RPBE//r2SCAN+rVV10 gives the reaction Mo(PhEt)2 → MoC8H10(H)* + C8H10* (addition of the surface's O-H to its PhEt ligand and its Mo, with what it took from the surface in brackets, in which further bonds part too; Mo(PhEt)2 = bis(ethylbenzene)molybdenum) on O-terminated TiN(111) with 1 ML O on the sites of the next N layer and H on 1/3 of the O atoms (surface cell area 1.62 nm²) (remark: not checked against measurements) a ΔE_rxn (separated reactants → adsorbed products, surface annealed) of 0.68 eV.
ωB97M-V//r2SCAN+rVV10 gives the reaction C4H11O3Si* + H* → C4H10 + H2O3Si* at a full inhibitor layer of butyltrihydroxysilane (bound by Si(nBu)(OH)3 + OH* → SiC4H11O3* + H2O; 4.2 per nm²) on non-crystalline HfO₂ with 6.7 surface OH groups per square nanometer (surface cell area 1.19 nm²) (remark: r2SCAN+rVV10 missed its lab check on layers' densities and losses; one patch of a glass that a learned potential made; other bonds change too) a reaction energy excluding product desorption of 0.24 eV, a reaction energy to the separated products of 0.46 eV and a by-product desorption energy of 0.22 eV.
r2SCAN+rVV10 predicts that the reaction Ru(PhEt)(Et-chd) → Ru(PhEt)* + Et-chd (Ru(PhEt)(Et-chd) = (1-ethyl-1,4-cyclohexadiene)(ethylbenzene)ruthenium) on 4H-SiC(0001), with one H on each top Si atom (0.98 nm² cell) (remark: not checked against measurements; on the hexagonally stacked one of this polytype's two terraces) has an energy change of reaction from isolated reactants to adsorbed products of 0.16 eV, an overall reaction energy, separated reactants to separated products of 0.65 eV and a by-product desorption energy of 0.48 eV.
r2SCAN+rVV10 predicts that the reaction O-H* + Ru(tmm)(CO)3 → O-Ru(CO)3(tmm·H)* (Ru(tmm)(CO)3 = tricarbonyl(trimethylenemethane)ruthenium) at a full inhibitor layer of aniline (bound by aniline + OH* → C6H6N* + H2O; 2.7 per nm²), less one molecule per cell, on a-MoO₃ with 4.1 OH/nm² (Mo native oxide model) (surface cell area 1.46 nm²) (remark: not checked against measurements; a structure isn't fully relaxed; one patch of a glass that a learned potential made) has an energy change of reaction from isolated reactants to adsorbed products of -0.62 eV.
RPBE//r2SCAN+rVV10 predicts that the reaction CCTBA → Co2(CO)5(C6H10)* + CO* (CCTBA = dicobalt hexacarbonyl tert-butylacetylene) on bare cobalt(0001) (surface cell area 1.47 nm²) (remark: not checked against measurements) has an energy change of reaction from isolated reactants to adsorbed products of -0.61 eV.
rev-vdW-DF2//r2SCAN+rVV10 predicts that the reaction C2H5O* → C2H4 + OH* at a full inhibitor layer of ethanol (bound by EtOH → C2H5O* + H*; 5.1 per nm²) on bare C54-TiSi2(001) (1.57 nm² cell) (remark: r2SCAN+rVV10 missed its lab check on layers' densities and losses; the slab has a lower form) has a reaction energy excluding product desorption of 0.82 eV, a reaction energy to the separated products of 1.17 eV and a by-product desorption energy of 0.35 eV.
HSE06-D3(BJ)//r2SCAN+rVV10 predicts that the reaction Cl* + PH2(tBu) → H* + PH(tBu)Cl (PH2(tBu) = (tert-butyl)phosphine) on Cl-covered Si₀.₅Ge₀.₅(100)-(2×1) in which both atoms of every dimer carry one Cl each (surface cell area 1.22 nm²) (remark: not checked against measurements; one random arrangement of the alloy) has an energy change of reaction from isolated reactants to adsorbed products of -0.04 eV, an overall reaction energy, separated reactants to separated products of 0.47 eV and a by-product desorption energy of 0.51 eV.
rev-vdW-DF2//r2SCAN+rVV10 predicts that the reaction MoH2(C5H5)* + H2 → MoH3* + CpH on amorphous Si3N4 with 4.3 NH2 and 4.3 NH per nm², carrying the product of N-H* + MoCp2H2 → N-MoH2(C5H5)* + CpH (surface cell area 1.16 nm²) (remark: not checked against measurements; its edge-sharing tetrahedra may be unusually reactive; one patch of a glass that a learned potential made; the slab has a lower form) has an energy change of reaction from isolated reactants to adsorbed products of 0.36 eV, an overall reaction energy, separated reactants to separated products of 2.62 eV, an E(separated products) − E(separated reactants), with the surface annealed of 2.42 eV and a by-product desorption energy of 2.26 eV.